crystal & symmetry & case & theory & result \\
\hline
Ca4AsS2Cl & I4/mmm & - & PET-OMAD-S (machine-learned potential) & compression modulus 51 GPa \\
BaMn2F6 & P-31m & magnetic ordering: UUD & DFT-HSE06 & computed energy band gap 4.74 eV \\
BaNiPb3 & I4mm & at the lattice parameters of BaPdPb3 & DFT-PBEsol & elastic stiffness c33 63.00 GPa; elastic stiffness c44 16.67 GPa; Poisson's ratio (Hill) 0.283; longitudinal sound velocity v_l (polycrystalline) 2.640 km/s; polycrystalline transverse sound velocity 1.452 km/s; elastic Debye temperature θ_D 156.6 K \\
InGa4P2As3 & Imm2 & uniaxial strain ∥ [010]: -2% & DFT-HSE06 & first-shell As bond distance (max.) 2.593 Å; average strain perpendicular to the loading direction 0.541 % \\